Compound & Symmetry & Case & lab value & Functional & Result \\
\hline
BOF (boron fluoride oxide) & No. 29 & - & B3O3F3 (phase not stated): formation enthalpy = -2454 kJ/mol (298.15 K, solution calorimetry) & r²SCAN & formation enthalpy -2.76 eV per atom \\
CsMn2NS & I4mm & - & - & r²SCAN+rVV10 & V/N 19.9 Å^3/atom \\
IrSeBr & No. 186 & - & - & r²SCAN & calculated smallest direct band-gap energy E_g,dir 1.74 eV \\
Fe2LaSb2 & No. 139 & - & - & r²SCAN & calculated E_g 0.00 eV \\
hexagonal dilithium peroxide & No. 194 & - & density = 2.3 g/cm³ & PBE & calculated density 2.29 g cm⁻³; decomposition energy ΔE_d (compound minus competing phases) -29 meV/atom; cohesive energy per atom 3.77 eV per atom \\
SnNa4Se4 & No. 114 & - & - & PBE & calculated smallest direct band-gap energy E_g,dir 1.46 eV \\
Ti2Mg2C & No. 164 & no spin & - & r²SCAN & formation enthalpy -0.45 eV per atom \\
Na2CuAs & Cmcm & (110) surface & - & r²SCAN & surface energy 0.49 J/m2 \\